Computed values

Ta2AlC (space group #194), substitutional beryllium impurity at the aluminum site by r2SCAN meta-GGA -> magnetic moment on the Be atom 0 μB, trace of the relaxation volume tensor -3.4 Å³, shortest beryllium-tantalum distance 2.81 Å, shortest beryllium-aluminum distance 3.02 Å